DFT-r2SCAN gives Fe_Ga in alpha-Ga2O3 (R-3c, No. 167) a Bader charge of the Fe atom in charge state +2 of 1.97 e, a Bader charge of the Fe atom in charge state 0 of 1.87 e and a Bader charge of the Fe atom in charge state -1 of 1.43 e.
LAK on r2SCAN geometries predicts that a Zn atom (neighbours O at 1.95, 1.96 and 2.00 Å; H at 1.58 Å; nearest metal Zn at 2.81 Å; 1.58 Å from the defect) at an O vacancy holding one H (charge -1; as H on metal; the missing O was bonded to 4 Zn; nearest metals Zn at 1.5 Å, Zn at 1.7 Å, In at 2.1 Å, Zn at 2.7 Å and Zn at 3.3 Å) in amorphous In-Ga-Zn oxide (In:Ga:Zn = 1:1:4) (remark: such values missed their lab check; a learned potential made the glass; it may ionize in a larger cell; metals trap two of the electrons, and in HSE06 such forms are almost never as stable as charge +1; the sign means little, as η is near 1) has a C_Q (e²qQ/h) of ⁶⁷Zn of 14.5 MHz and a quadrupolar asymmetry parameter ηQ of 0.99.
r2SCAN+rVV10 gives H2O adsorbed on a full inhibitor layer of aniline (bound by aniline → C6H6N* + ½ H2; 1.9 per nm²) on bare Ru(0001) (1.57 nm² cell) (remark: this method missed its lab check on layers' densities and losses) an energy of molecular adsorption, with negative values meaning bound of -0.98 eV.
RPBE ΔSCF on r2SCAN+rVV10 geometries predicts that a C atom (in CH3S; bonded to 3 H and S) of reacted MeSH (split into CH3S (on Mo) and H (on Mo)) on p(2×1)-O/Mo(110) (0.5 ML, threefold hollow) (adsorption density 0.89 nm⁻²) (remark: its lab check passed, but had no case like this; other products may be lower) has a C 1s binding energy (referenced to the Fermi level, calibrated to one measured line) of 284.56 eV.
LAK with a full core hole on r2SCAN geometries gives an O atom (neighbours Zn at 2.03 Å (which has 4 O), Zn at 2.11 Å (4 O), In at 2.11 Å (6 O), In at 2.32 Å (6 O)) in amorphous indium gallium zinc oxide with an atomic ratio of In:Ga:Zn = 1:1:2 (pristine, quenched model 4, 1 eV broadening, energies calibrated against the measured ZnO peak) (remark: not checked against measurements; a learned potential made the glass) a maximum cross-section σ_max of the 1st of 4 O K-edge absorption peaks of 1.05 Mb, an oxygen K-edge photoabsorption cross section at peak 2 of 4 of 0.90 Mb, an O K-edge NEXAFS cross section at the 3rd of 4 maxima of 0.58 Mb and an absolute height of the 4th of 4 oxygen K-edge XAS peaks of 0.34 Mb.
DFT-r2SCAN gives an O atom (bonded to 1 In and 2 Ga; 3.98 Å from the defect) at interstitial H (charge -1; as a hydroxyl; nearest metals Ga at 2.5 Å, Ga at 2.6 Å, Zn at 2.6 Å, In at 2.7 Å and Ga at 2.8 Å) in amorphous InGaZnO4 quenched at 270 K/ps (remark: not checked against measurements; a learned potential made the glass; it may ionize in a larger cell; metals trap two of the electrons, and in HSE06 such forms are almost never as stable as charge +1; includes a lasting rearrangement of the glass; without the cell's charged background, about 0.2 eV higher per unit of positive charge; with the core hole its sign may differ) a ΔEB(O 1s, initial state) with respect to the pristine-film O average of -0.10 eV and a defect-induced initial-state shift in the O 1s binding energy of the same atom of -0.08 eV.
DFT-r2SCAN gives O at the Σ11 (113)[1-10] symmetric tilt grain boundary of fcc Ir (areal solute density 1/0.86 nm⁻²) (remark: this method missed its lab check) an E_seg at the most favorable segregation site, relative to a substitutional site in bulk Ir (negative if bound) of -0.61 eV.
r2SCAN-D4//ωB97X-D3(BJ) (ωB97X-V for some structures) gives the gas-phase silylation Ni(acac)2 + SiH4 → Ni(SiH3)(acac) + Hacac (Hacac: acetylacetone (enol), acac: acetylacetonate) (remark: not checked against measurements; the saddle lies below the separated products; a ground state's spin is unsure) an activation enthalpy at 298 K relative to the separated reactants on the triplet surface of 111.7 kJ/mol.
DFT-r2SCAN gives a near-interface As dangling bond backed by Al, Ga and In (one each) in an Al2O3 on As-terminated In0.5Ga0.5As(001) stack (depth 1.1 Å in the In0.5Ga0.5As, upper As-terminated (001) face against Al2O3, interface 1) (remark: one site in one model; one charge is only metastable; the same calculation in HSE06 failed its lab check on Si and SiC) an ε(+1/0) − E_VBM, In0.5Ga0.5As of 0.28 eV and an ε(0/-1) − E_VBM, In0.5Ga0.5As of 0.41 eV.
scalar-relativistic Hartree-Fock gives a pair of neutral F and Nb atoms in vacuum (lowest electronic state found, relative to the separated-atom limit) (remark: not checked against measurements) an interaction potential at an internuclear distance of 0.2 Å of 7083.7 eV, an interaction potential at an internuclear distance of 0.25 Å of 4442.8 eV, an interaction potential at an internuclear distance of 0.3 Å of 2901.8 eV, an interaction potential at an internuclear distance of 0.35 Å of 1972.5 eV, an interaction potential at an internuclear distance of 0.4 Å of 1393.2 eV and an interaction potential at an internuclear distance of 0.45 Å of 1017.1 eV.
RPBE gives W (Im-3m, No. 229) (fully relaxed (110)[1-11] shear deformation) (remark: not checked against measurements) an engineering shear strain at peak shear stress of 17.5 %.
scalar-relativistic r2SCAN predicts that an isolated pair of neutral La and Bi atoms (lowest electronic state found, spin-unrestricted) has a mean-square total spin ⟨S²⟩ at a distance of 1.5 Å of 2.01, a mean-square total spin ⟨S²⟩ at a distance of 1.6 Å of 2.01, a mean-square total spin ⟨S²⟩ at a distance of 1.8 Å of 2.01, a mean-square total spin ⟨S²⟩ at a distance of 2 Å of 2.01, a mean-square total spin ⟨S²⟩ at a distance of 2.2 Å of 2.01 and a mean-square total spin ⟨S²⟩ at a distance of 2.4 Å of 0.00.